Computed values

## WTeMoO9 (P3m1)
HSEsol results
remark: doubtful: it includes the strain energy of another functional's geometry
E_mix (ref. W2MoO9 and Te2MoO9, both P-3m1): -24.14 meV atom⁻¹